r2SCAN+D3(BJ) run on 2H-NbSe₂, O_{Se}, 1 out of 16 finished: lattice parameter a = 3.427 Å, lattice parameter c = 12.94 Å, mean distance between the dopant and its 3 nearest neighbours = 2.061 Å, volume change per atom = -1.459 %
r2SCAN run on Y₅SnTe₄ (space group I4/m) finished: lattice parameter a = 9.804 Å, lattice parameter c = 6.167 Å
r2SCAN run on IrGaS (space group Pmn2₁) finished: lattice parameter a = 2.924 Å, lattice constant b = 5.437 Å, lattice parameter c = 6.151 Å
r2SCAN run on PtCu3 (space group Pm-3m), Sc substituting for Cu, 1 in 24 finished: lattice parameter a = 3.706 Å, mean distance between the dopant and its 12 nearest neighbours = 2.681 Å, volume change per atom = 1.890 %